Q: What does r2SCAN+SOC give for conduction-band electrons in rhombohedral zinc triflate [R3̄, rhombohedral]?
A: The Seebeck coefficient at 600 K and a carrier concentration of 1e+18 cm⁻³ is -645 uV/K, the Seebeck coefficient at 600 K and a carrier concentration of 1e+19 cm⁻³ is -446 uV/K, the Seebeck coefficient at 600 K and a carrier concentration of 1e+20 cm⁻³ is -250 uV/K and the Seebeck coefficient at 600 K and a carrier concentration of 1e+21 cm⁻³ is -79 uV/K.

Task: estimate the r2SCAN+SOC result for free holes in orthorhombic BaMg₂Ti₂O₇ [Imm2, orthorhombic].
Answer: Seebeck coefficient at 600 K and a carrier concentration of 1e+18 cm⁻³ 727 uV/K, Seebeck coefficient at 600 K and a carrier concentration of 1e+19 cm⁻³ 528 uV/K, Seebeck coefficient at 600 K and a carrier concentration of 1e+20 cm⁻³ 330 uV/K and Seebeck coefficient at 600 K and a carrier concentration of 1e+21 cm⁻³ 138 uV/K